Computed values

hybrid DFT (HSE06) predicts that a (11-20) slab of Sc2Pd3Sn2 [R3m] (9.1 Å slab) has a WF of 4.0 eV.
r2SCAN+SOC predicts that MgYCo2Cu2 [Imm2] has an electronic DOS in a window of about ±0.4 eV centered on the Fermi energy of 0.646 states/eV per atom, a largest atomic spin magnetic moment of 1.350 μ_B and a magnitude of the largest atomic orbital magnetic moment of 0.067 μ_B.